{"formula": "ZrWGe4", "sg": "P2, no. 3", "case": "+1.5% equibiaxial strain in (001)", "xc": "DFT (PBE)", "calculated electronic band gap [eV]": 0.00}
{"formula": "CoAg3", "sg": "Cmmm", "xc": "vdW-DF-C09", "calculated electronic band gap [eV]": 0.00}